First-principles data

## R3m InGaZnO4 with 11.1% of the In atoms replaced by La (1.4×10²¹ cm⁻³), Ga/Zn layer-ordered crystal, periodic neutral dopants, pristine r2SCAN cell, no SOC
r²SCAN results
remark: not checked against measurements
relative conduction band velocity at EF assuming one electron per dopant (doped over undoped, with the dopant-array band-folding correction): 1.01
spectral weight of the unfolded conduction band at the level corresponding to one electron per dopant: 94 %
La-projected weight of the conduction band at the EF expected for one electron per dopant: 0.4 %
contribution of the replaced host atom to the conduction band before doping, at the Fermi level for one electron per dopant: 3.0 %

## F-43m CdTe host with arsenic incorporated at 1.56% of the tellurium lattice positions (2.3×10²⁰ cm⁻³), ordered doping with neutral centers, lattice parameters constrained to undoped r2SCAN+rVV10 values, excluding spin-orbit coupling
TASK on r²SCAN geometries results
remark: not checked against measurements
doped-to-undoped band velocity ratio at the Fermi surface, corrected for supercell band folding: 0.92
spectral weight retained by the unfolded band at EF: 83 %
contribution of arsenic orbitals to the band on the Fermi surface (FS): 6.4 %
host band weight on the substitution site before doping (at the Fermi surface): 1.3 %

## rutile GeO2 (P42/mnm) with W on 2.08% of the Ge sites (7.5×10²⁰ cm⁻³), periodic array of neutral dopants, at the undoped r2SCAN lattice, site symmetry mmm, no spin-orbit coupling
r²SCAN results
remark: not checked against measurements; another form is close in energy, and other methods may prefer it; dopant states pin the Fermi level, so the carrier count is an estimate
relative conduction band velocity at EF assuming one electron per dopant (doped over undoped, with the dopant-array band-folding correction): 0.98
spectral weight of the unfolded conduction band at the level corresponding to one electron per dopant: 97 %
W-projected weight of the conduction band at the EF expected for one electron per dopant: 0.3 %
contribution of the replaced host atom to the conduction band before doping, at the Fermi level for one electron per dopant: 1.2 %

## F-43m GaSb host with carbon incorporated at 3.12% of the antimony lattice positions (5.5×10²⁰ cm⁻³), ordered doping with neutral centers, lattice parameters constrained to undoped r2SCAN+rVV10 values, excluding spin-orbit coupling
LAK on r²SCAN geometries results
remark: not checked against measurements
doped-to-undoped band velocity ratio at the Fermi surface, corrected for supercell band folding: 0.97
spectral weight retained by the unfolded band at EF: 91 %
contribution of carbon orbitals to the band on the Fermi surface (FS): 0.7 %
host band weight on the substitution site before doping (at the Fermi surface): 2.4 %

## Zn2SnO4 (P4122) with 12.5% of the Sn sites occupied by Ge (1.5×10²¹ cm⁻³), periodic neutral impurities, r2SCAN lattice of the undoped host, spin-orbit coupling neglected
TASK on r²SCAN geometries results
remark: not checked against measurements
relative conduction band velocity at EF assuming one electron per dopant (doped over undoped, with the dopant-array band-folding correction): 1.01
spectral weight of the unfolded conduction band at the level corresponding to one electron per dopant: 99 %
Ge-projected weight of the conduction band at the EF expected for one electron per dopant: 2.1 %
contribution of the replaced host atom to the conduction band before doping, at the Fermi level for one electron per dopant: 3.1 %

## AlAs:Si (F-43m, [Si] = 1.4×10²¹ cm⁻³, 6.25% of the Al sublattice), periodic neutral impurities, r2SCAN lattice of the undoped host, spin-orbit coupling neglected
HSE06 on r²SCAN geometries results
remark: not checked against measurements
doped-to-undoped band velocity ratio at the Fermi surface, corrected for supercell band folding: 0.92
spectral weight retained by the unfolded band at EF: 82 %
contribution of silicon orbitals to the band on the Fermi surface (FS): 14 %
host band weight on the substitution site before doping (at the Fermi surface): 4.0 %

## GaAs:Sb (F-43m, [Sb] = 1.4×10²¹ cm⁻³, 6.25% of the As sublattice), periodic neutral impurities, r2SCAN lattice of the undoped host, spin-orbit coupling neglected
LAK on r²SCAN geometries results
remark: not checked against measurements
relative conduction band velocity at EF assuming one electron per dopant (doped over undoped, with the dopant-array band-folding correction): 1.01
spectral weight of the unfolded conduction band at the level corresponding to one electron per dopant: 97 %
Sb-projected weight of the conduction band at the EF expected for one electron per dopant: 2.8 %
contribution of the replaced host atom to the conduction band before doping, at the Fermi level for one electron per dopant: 2.4 %

## F-43m AlP host with cadmium incorporated at 1.56% of the aluminum lattice positions (3.8×10²⁰ cm⁻³), periodic neutral impurities, r2SCAN lattice of the undoped host, spin-orbit coupling neglected
TASK on r²SCAN geometries results
remark: not checked against measurements; its carriers are neither clearly free nor bound
band velocity relative to the undoped band's, corrected for the dopant array's band folding, valence band, at the level one hole per dopant would reach: 0.76
fraction of spectral weight preserved in the unfolded valence band at the energy that one hole per impurity atom would reach: 54 %
valence-band weight on Cd at the depth one hole per dopant would empty the band to: 7.4 %
share of the band on the replaced atom before doping, valence band, at the level that one hole per dopant would reach: 0.2 %

## R3m InGaZnO4 with 11.1% of the In atoms replaced by P (1.4×10²¹ cm⁻³), crystal with separate Ga and Zn layers, neutral dopants in a periodic supercell, undoped r2SCAN lattice parameters, Cs site symmetry, without SOC
r²SCAN results
remark: not checked against measurements; another form is close in energy, and other methods may prefer it
relative conduction band velocity at EF assuming one electron per dopant (doped over undoped, with the dopant-array band-folding correction): 0.92
spectral weight of the unfolded conduction band at the level corresponding to one electron per dopant: 85 %
P-projected weight of the conduction band at the EF expected for one electron per dopant: 2.1 %
contribution of the replaced host atom to the conduction band before doping, at the Fermi level for one electron per dopant: 3.0 %

## 2H-WS2 (P63/mmc) with Te on 6.25% of the S sites (2.3×10²¹ cm⁻³), bulk layered crystal, periodic array of neutral dopants, at the undoped r2SCAN+rVV10 lattice, no spin-orbit coupling
LAK on r²SCAN+rVV10 geometries results
remark: not checked against measurements
relative conduction band velocity at EF assuming one electron per dopant (doped over undoped, with the dopant-array band-folding correction): 1.12
spectral weight of the unfolded conduction band at the level corresponding to one electron per dopant: 92 %
Te-projected weight of the conduction band at the EF expected for one electron per dopant: 2.8 %
contribution of the replaced host atom to the conduction band before doping, at the Fermi level for one electron per dopant: 2.6 %

## GaSb:Si (F-43m, [Si] = 1.1×10²¹ cm⁻³, 6.25% of the Ga sublattice), ordered doping with neutral centers, lattice parameters constrained to undoped r2SCAN+rVV10 values, excluding spin-orbit coupling
HSE06 on r²SCAN geometries results
remark: not checked against measurements
doped-to-undoped band velocity ratio at the Fermi surface, corrected for supercell band folding: 1
spectral weight retained by the unfolded band at EF: 85 %
contribution of silicon orbitals to the band on the Fermi surface (FS): 7.1 %
host band weight on the substitution site before doping (at the Fermi surface): 2.9 %

## InSb (F-43m) with Y on 3.12% of the In sites (4.5×10²⁰ cm⁻³), periodic array of neutral dopants, at the undoped r2SCAN+rVV10 lattice, no spin-orbit coupling
LAK on r²SCAN geometries results
remark: not checked against measurements
relative conduction band velocity at EF assuming one electron per dopant (doped over undoped, with the dopant-array band-folding correction): 0.96
spectral weight of the unfolded conduction band at the level corresponding to one electron per dopant: 92 %
Y-projected weight of the conduction band at the EF expected for one electron per dopant: 1.9 %
contribution of the replaced host atom to the conduction band before doping, at the Fermi level for one electron per dopant: 1.6 %

## substitutionally doped 2H-MoTe2 (P63/mmc, Se on Te, site fraction 6.25%, N_Se = 1.6×10²¹ cm⁻³), layered bulk, neutral dopants in a periodic supercell, undoped r2SCAN+rVV10 lattice parameters, without SOC
HSE06 on r²SCAN+rVV10 geometries results
remark: not checked against measurements
relative conduction band velocity at EF assuming one electron per dopant (doped over undoped, with the dopant-array band-folding correction): 0.99
spectral weight of the unfolded conduction band at the level corresponding to one electron per dopant: 90 %
Se-projected weight of the conduction band at the EF expected for one electron per dopant: 0.8 %
contribution of the replaced host atom to the conduction band before doping, at the Fermi level for one electron per dopant: 1.1 %

## F-43m GaP host with selenium incorporated at 1.56% of the phosphorus lattice positions (3.9×10²⁰ cm⁻³), periodic neutral impurities, r2SCAN lattice of the undoped host, spin-orbit coupling neglected
LAK on r²SCAN geometries results
remark: not checked against measurements
doped-to-undoped band velocity ratio at the Fermi surface, corrected for supercell band folding: 1
spectral weight retained by the unfolded band at EF: 87 %
contribution of selenium orbitals to the band on the Fermi surface (FS): 2.6 %
host band weight on the substitution site before doping (at the Fermi surface): 0.6 %